{"formula": "cerium zirconium oxide (CeZr₂O₆)", "sg": "Pca2₁", "xc": "r2SCAN meta-GGA", "e33,max [C/m2]": 1.57, "piezoelectric charge coefficient d33 along the direction of its maximum [pC/N]": 6.6, "piezoelectric voltage coefficient g33 along the direction of its maximum [mV m/N]": 26.6, "max. piezoelectric shear coefficient d_shear [pC/N]": 8.4, "piezoelectric d coefficient for hydrostatic loading [pC/N]": 10.9, "largest squared coupling factor of the longitudinal thickness mode [%]": 3.9}